free pair of neutral manganese and gold atoms, spin-polarized (unrestricted), lowest state found by scalar-relativistic r²SCAN (remark: spin-contaminated, so the true ground state's may differ) => twice the total spin projection (2S_z) at 0.6 Å 2
zinc-blende GeSi (F-43m), Fe on Ge's site, ordered model, charge -1, 1 unpaired electron, no free-carrier scattering, 1e20 defects/cm³ by PBEsol (partly with r²SCAN force constants) + T-matrix and Boltzmann transport (remark: the same calculation in r2SCAN missed its lab check on dopants that give free carriers; leaves out scattering by the defect's spin or reorientation; rough, as its electronic state depends on the k-points; the real, disordered material conducts heat much less well) => relative decrease in lattice thermal conductivity κL at 300 K 71 %, additional thermal resistivity at 300 K 23 m K/kW
Si₄₄N₆₂H₂₆ supercell representing amorphous SiN:H with 20 at% H, one H2O molecule, at one cell's bottleneck, in a ring of 9 Si and 9 N atoms, centred 1.7 Å from the nearest atom of the undisturbed glass, closest contact H to H 1.36 Å, at the transition state by r²SCAN+rVV10 (remark: the glass is a bond-switching model; for the intact gas, which may also react with the glass) => harmonic wavenumber ν̃ of the 7th highest guest mode in a rigid glass matrix 360 cm^-1, harmonic wavenumber ν̃ of the 8th highest guest mode in a rigid glass matrix 280 cm^-1
pristine Mo(110), ordered monolayer of the phosphonic acid C8H19O3P (R-PO(OH)2 → RPO3H* + ½ H2, R = octyl), packing density 4.09 molecules/nm², 2 per supercell by rev-vdW-DF2 (remark: not checked against measurements) => per-molecule reaction energy ΔEr (from the uncoated surface and gaseous reactant, ΔEr < 0 favorable) -3.33 eV, reaction energy per unit area relative to the uncoated surface and gas-phase molecules (negative = favorable) -13.6 eV/nm², work function Φ of the uncoated substrate 4.83 eV
O-covered diamond(100) at 1.0 O atoms/nm², starting from the clean (2×1) symmetric-dimer surface, surface area of 1.01 nm² per cell by r²SCAN+rVV10 (remark: r2SCAN+rVV10's magnetism here may be an artefact) => back bonds broken per computational cell 0.0
amorphous gallium zinc oxide with an atomic Ga:Zn ratio of 1:2, O atom (bonded to 2 Ga and 1 Zn; to 2 Ga and 2 Zn without the defect; 3.30 Å from the defect) at an O vacancy (charge 0; the missing O was bonded to 1 Ga and 2 Zn; nearest metals Ga at 1.5 Å, Zn at 1.6 Å, Zn at 2.0 Å, Ga at 3.1 Å and Zn at 3.6 Å) by LAK on r²SCAN geometries (remark: such values missed their lab check; a learned potential made the glass) => oxygen-17 quadrupolar coupling C_Q 4.18 MHz
amorphous oxide with a metal composition of In:Ga:Zn = 1:3:6, O atom (neighbours Zn at 1.94 Å (which has 4 O), Zn at 2.00 Å (4 O), Zn at 2.02 Å (4 O), Zn at 2.15 Å (5 O); 2.38 Å from the defect) with the most spin in its sphere at interstitial H (charge 0; as H on metal; nearest metals Zn at 1.7 Å, Zn at 1.7 Å, Zn at 2.6 Å, Zn at 3.3 Å and Ga at 3.4 Å) by HSE06 on r²SCAN geometries (remark: a learned potential made the glass; the structure isn't a minimum in HSE06; this form is never the stable one in HSE06) => s-projected atomic spin population (PAW sphere) 0.007 electrons, l = 1 projected spin population in the atom's PAW augmentation sphere 0.346 electrons
Ru (ruthenium metal) (P6₃/mmc), suspended (0001)-oriented film, 2.99 nm in thickness,, [11̄00] transport, 14 ML slab, 300 K by RPBE on rescaled r²SCAN geometries (remark: not checked against measurements) => ballistic conductance per unit width 56.3 G₀/nm, specific ballistic conductance Gb/A 1.45 ×10¹⁵ S/m², ballistic conductance per area normalized to the bulk value 1.05, relative conductivity σ/σ_bulk (constant-τ approximation, same τ for both) 0.920
4H-SiC (P63mc) with Bi on 2.78% of the C sites (1.3×10²¹ cm⁻³), periodic array of neutral dopants, site beside 4 Si (hexagonal), at the undoped r2SCAN lattice, site symmetry 3m, no spin-orbit coupling by DFT-r2SCAN (remark: not checked against measurements; another form is close in energy, and other methods may prefer it) => Fermi level relative to the conduction band minimum of the undoped host at the same electron concentration with a jellium background 0.379 eV
decomposition of adsorbed CH₂C(O)N to adsorbed CH₂ and adsorbed NCO on the Cu(111) surface by rev-vdW-DF2 => length of the breaking C-C bond at the TS 2.06 Å, ν‡ (magnitude of the imaginary frequency, fixed slab) 471 cm^-1, net Bader charge on the adsorbate in the activated complex -1.12 e, zero-point energy correction to the forward activation energy -0.11 eV
the gas-phase dissociation Cu(acac)(NCMe)⁻ → Cu(NCMe) + acac⁻, NCMe: acetonitrile, acac: acetylacetonato by ωB97M-V//ωB97X-D3(BJ) (remark: not checked against measurements; the ion is at best metastable; a dipole-bound anion wouldn't show in this basis) => ΔE of dissociation at 0 K 1.37 eV
amorphous indium gallium oxide with an atomic In:Ga ratio of 3:1, In atom (with a share of the trapped electrons; neighbours O at 2.06, 2.16, 2.27 and 2.47 Å; nearest metal In at 2.80 Å; 3.88 Å from the defect) at interstitial H (charge -1; as a hydroxyl; nearest metals In at 2.7 Å, In at 2.7 Å, In at 2.7 Å, In at 2.8 Å and In at 2.9 Å) by DFT-r2SCAN (remark: not checked against measurements; a learned potential made the glass; it may ionize in a larger cell; metals trap two of the electrons, and in HSE06 such forms are almost never as stable as charge +1; without the cell's charged background, about 0.2 eV higher per unit of positive charge; with the core hole its sign may differ) => initial-state In 1s binding energy relative to the average for indium in the defect-free film 0.14 eV, In 1s BE shift (initial state only, same atom, defective minus pristine) -0.15 eV